| Crystal | Symmetry | Functional | Remark | Result |
|---|---|---|---|---|
| PtGeSe | #29 | HSE06+SOC | - | undoped carriers of each sign (600 K) 7.7e+15 per cm³; undoped carriers of each sign (900 K) 3.3e+17 per cm³ |
| Ca2AgScTe4 | P2/m | r2SCAN+SOC | The undoped crystal's own electrons and holes change the coefficient by 10 μV/K or more up to 10¹⁹ per cm³ at 600 K and up to 10²⁰ at 900 K, and the second set's often at heavier doping and lower temperature too. Those values, of which some even have their sign reversed, hang on the gap, and on giving electrons and holes the same relaxation time. r2SCAN usually makes a gap too narrow. HSE06 gives these bands a gap of 0.77 eV | undoped carriers of each sign (300 K) 3.5e+16 per cm³; undoped carriers of each sign (600 K) 2.4e+18 per cm³; undoped carriers of each sign (900 K) 1.4e+19 per cm³ |
| ordered SnSe<sub>0.25</sub>S<sub>0.75</sub> | #6 | HSE06+SOC | - | undoped carriers of each sign (600 K) 2.5e+15 per cm³; undoped carriers of each sign (900 K) 1.2e+17 per cm³ |
| RuAl2 | Fddd | HSE06+SOC | - | undoped carriers of each sign (300 K) 2.2e+14 per cm³; undoped carriers of each sign (600 K) 1.8e+17 per cm³; undoped carriers of each sign (900 K) 2.4e+18 per cm³ |
| LuPt<sub>2</sub>B | #180 | r2SCAN+SOC | The undoped crystal's own electrons and holes change the coefficient by 10 μV/K or more up to 10²¹ per cm³ at 300 K, up to 10²¹ at 600 K and up to 10²¹ at 900 K, and the second set's often at heavier doping and lower temperature too. Those values, of which some even have their sign reversed, hang on the overlap, and on giving electrons and holes the same relaxation time. r2SCAN can close a real gap. HSE06 gives these bands no gap | undoped carriers of each sign (300 K) 3.7e+20 per cm³; undoped carriers of each sign (600 K) 4.8e+20 per cm³; undoped carriers of each sign (900 K) 6.2e+20 per cm³ |
| CaIr<sub>2</sub>B<sub>2</sub> | #70 | HSE06+SOC | - | undoped carriers of each sign (300 K) 7.6e+20 per cm³; undoped carriers of each sign (600 K) 7.9e+20 per cm³; undoped carriers of each sign (900 K) 8.5e+20 per cm³ |
| Ba<sub>2</sub>Te<sub>3</sub> | #2 | HSE06+SOC | - | undoped carriers of each sign (900 K) 2.9e+16 per cm³ |
| IrS<sub>2</sub> (iridium disulfide) | #62 | r2SCAN+SOC | The undoped crystal's own electrons and holes change the coefficient by 10 μV/K or more up to 10¹⁸ per cm³ at 600 K and up to 10²⁰ at 900 K, and the second set's often at heavier doping and lower temperature too. Those values hang on the gap, and on giving electrons and holes the same relaxation time. r2SCAN usually makes a gap too narrow. HSE06 gives these bands a gap of 1.11 eV | undoped carriers of each sign (300 K) 6.1e+14 per cm³; undoped carriers of each sign (600 K) 8.9e+17 per cm³; undoped carriers of each sign (900 K) 1.4e+19 per cm³ |
| Cu<sub>2</sub>ZrTe<sub>2</sub>Se | #12 | r2SCAN+SOC | The undoped crystal's own electrons and holes change the coefficient by 10 μV/K or more up to 10¹⁸ per cm³ at 300 K, up to 10¹⁹ at 600 K and up to 10²⁰ at 900 K, and the second set's often at heavier doping and lower temperature too. Those values hang on the gap, and on giving electrons and holes the same relaxation time. r2SCAN usually makes a gap too narrow. HSE06 gives these bands a gap of 0.60 eV | undoped carriers of each sign (300 K) 1.7e+17 per cm³; undoped carriers of each sign (600 K) 5.1e+18 per cm³; undoped carriers of each sign (900 K) 2.2e+19 per cm³ |
| ordered In<sub>0.5</sub>Ga<sub>0.25</sub>Al<sub>0.25</sub>Te | #5 | r2SCAN+SOC | The undoped crystal's own electrons and holes change the coefficient by 10 μV/K or more up to 10¹⁹ per cm³ at 600 K and up to 10²⁰ at 900 K, and the second set's often at heavier doping and lower temperature too. Those values, of which some even have their sign reversed, hang on the gap, and on giving electrons and holes the same relaxation time. r2SCAN usually makes a gap too narrow. HSE06 gives these bands a gap of 0.70 eV | undoped carriers of each sign (300 K) 4.1e+15 per cm³; undoped carriers of each sign (600 K) 1.5e+18 per cm³; undoped carriers of each sign (900 K) 1.3e+19 per cm³ |
| beta-RuP4 | P-1 | r2SCAN+SOC | The undoped crystal's own electrons and holes change the coefficient by 10 μV/K or more up to 10¹⁸ per cm³ at 900 K, and the second set's often at heavier doping and lower temperature too. Those values hang on the gap, and on giving electrons and holes the same relaxation time. r2SCAN usually makes a gap too narrow. HSE06 gives these bands a gap of 1.92 eV | undoped carriers of each sign (900 K) 8.5e+16 per cm³ |
| PbFCl-type lanthanum fluorosulfide | - | r2SCAN+SOC | - | undoped carriers of each sign (900 K) 1.1e+15 per cm³ |
| half-Heusler MgCuBi | - | r2SCAN+SOC | The undoped crystal's own electrons and holes change the coefficient by 10 μV/K or more up to 10²¹ per cm³ at 300 K, up to 10²¹ at 600 K and up to 10²¹ at 900 K, and the second set's often at heavier doping and lower temperature too. Those values, of which some even have their sign reversed, hang on the overlap, and on giving electrons and holes the same relaxation time. r2SCAN can close a real gap. HSE06 gives these bands no gap | undoped carriers of each sign (300 K) 1.1e+21 per cm³; undoped carriers of each sign (600 K) 1.2e+21 per cm³; undoped carriers of each sign (900 K) 1.2e+21 per cm³ |
| Na<sub>2</sub>CS<sub>3</sub> (sodium trithiocarbonate) | #15 | r2SCAN+SOC | - | undoped carriers of each sign (900 K) 4.5e+16 per cm³ |
| Dy<sub>2</sub>CdGe<sub>2</sub> | #127 | r2SCAN+SOC | The undoped crystal's own electrons and holes change the coefficient by 10 μV/K or more up to 10²¹ per cm³ at 300 K, up to 10²¹ at 600 K and up to 10²¹ at 900 K, and the second set's often at heavier doping and lower temperature too. Those values hang on the overlap, and on giving electrons and holes the same relaxation time. r2SCAN can close a real gap. In the DFT code and without spin-orbit coupling, HSE06 gives these bands no gap | undoped carriers of each sign (300 K) 1.3e+21 per cm³; undoped carriers of each sign (600 K) 1.3e+21 per cm³; undoped carriers of each sign (900 K) 1.4e+21 per cm³ |
| RbCu2VS4 | Ama2 | r2SCAN+SOC | The undoped crystal's own electrons and holes change the coefficient by 10 μV/K or more up to 10¹⁸ per cm³ at 900 K, and the second set's often at heavier doping and lower temperature too. Those values hang on the gap, and on giving electrons and holes the same relaxation time. r2SCAN usually makes a gap too narrow. HSE06 gives these bands a gap of 2.13 eV | undoped carriers of each sign (600 K) 3.8e+15 per cm³; undoped carriers of each sign (900 K) 4.6e+17 per cm³ |